First-principles data

Calculations on Al2CdTe4 (I422) with LDA yield a density of states within about 0.2 eV of the Fermi energy of 0.240 states/eV per atom. Calculations on Pt4RuIrSc6 (C2/m) with GGA-PBEsol yield a V/N of 16.9 Å³/atom. Calculations on Hg6S5Se (P31m) with Stillinger-Weber (force field) yield an arithmetic mean of the Voigt and Reuss shear moduli of 23.23 GPa, a Hill-averaged Young's modulus of 62.30 GPa, a C11 of 98.11 GPa, a C12 of 51.42 GPa, a C13 of 46.59 GPa and a C33 of 102.9 GPa. Calculations on Ga2AgLa (R-3m) with vdW-DF2 yield an E_form of -0.41 eV/atom.